DFT results

DFT (PBEsol) run on CdI2-type Se2Sn finished: calculated band gap = 0.26 eV [experimental value: band gap = 1.03 eV (n-type)]
GW (G0W0 from PBE) run on Ba2F3H3Na2 in P-4m2, #115, at 3 GPa finished: calculated band gap = 5.74 eV